rhombohedral HfSeH2 (No. 160)
functional: DFT (PBEsol)
bulk elastic modulus: 115 GPa